First-principles data

Formula & Space group & Case & Theory & Remark & Result \\
\hline
ScNi2Zn & P4/mmm & - & TM & - & density of states within about 0.2 eV of the Fermi energy 0.428 states/eV per atom \\
Zr2Ni3CuGa2 & P3m1 & (11-20)-oriented surface, 10.2 Å thin film & r2SCAN & - & surface formation energy 2.06 J m-2 \\
Hf2Ge & I4/mcm & substitutional vanadium on the Ge site, 1 out of 8 & r2SCAN+SOC & doubtful: it includes the strain energy of another functional's geometry & substitutional energy 3.32 eV \\
CoGaB2O6 & R-3 & Sn_{Ga}, 1 out of 4 & r2SCAN & doubtful: the cells may be in different spin or electronic states, so their differences needn't come from the stated change & substitutional energy 1.49 eV \\
Y2ScIn3Se6 & C2/m & Ca substituting for Y, 1 in 6 & r2SCAN & doubtful & substitutional energy 0.85 eV \\
rocksalt yttrium antimonide & Fm-3m & (001)-oriented surface, 9.2 Å thin film & HSE12 & - & theoretical E_g 0.00 eV \\
Ti5Mo3 & P4/mmm & (110)-oriented surface, 11.2 Å thin film & LDA & doubtful: it includes the strain energy of another functional's geometry & surface formation energy 2.37 J m-2 \\
Nb4GeC2Sb & P-6m2 & (11-20)-oriented surface, 8.2 Å thin film & BEEF-vdW & - & theoretical E_g 0.00 eV \\
Sr4CaS5 & I4/mmm & (100) surface, 4.2 Å film & mBEEF & - & theoretical E_g 3.16 eV \\
Hf2WCr3 & R-3m & Zr_{Hf}, Zr doping level: 25% & r2SCAN & - & lattice parameter a 5.075 Å; lattice constant c 12.61 Å; average distance from the dopant site to its 16 nearest neighbors 3.027 Å; change in cell volume per atom 0.557 % \\
HRhS2 & Pmn2_1 & - & MACE-MPA-0+D3(BJ) (machine-learned potential) & without LO-TO splitting & highest optical phonon frequency at Γ 2451 1/cm \\
Fe2NiGa inverse Heusler alloy & - & - & SevenNet-0 (machine-learned potential) & - & Voigt–Reuss–Hill shear modulus 38.01 GPa; Young's modulus (Voigt–Reuss–Hill average) 104.9 GPa; elastic tensor component C11 163.0 GPa; elastic tensor component C12 137.5 GPa; elastic tensor component C44 75.86 GPa; VRH Poisson's ratio 0.380 \\
Sn8Si7C & P1 & neutral V_{Si} (site 3 of 7), 32-atom host supercell & vdW-DF3-opt1 & - & density of states within about 0.4 eV of the Fermi energy 0.222 states/eV per atom \\
In8P4As3Sb & Cm & Cd substituting for In (site 7 of 8), 1 in 16 & TM & doubtful: it includes the strain energy of another functional's geometry & substitutional energy 0.62 eV \\
Ti6HfCN6 & R3m & - & PBEsol & - & density of states within about 0.4 eV of the Fermi energy 0.376 states/eV per atom; Voigt–Reuss–Hill shear modulus 198.4 GPa; Young's modulus (Voigt–Reuss–Hill average) 484.3 GPa; elastic tensor component C11 543.0 GPa; elastic tensor component C12 147.1 GPa; elastic tensor component C13 176.2 GPa \\
Mg2Pd8Zn & Cmmm & Cd substituting for Mg, 1 in 6 & r2SCAN+SOC & - & density of states within about 0.4 eV of the Fermi energy 0.701 states/eV per atom \\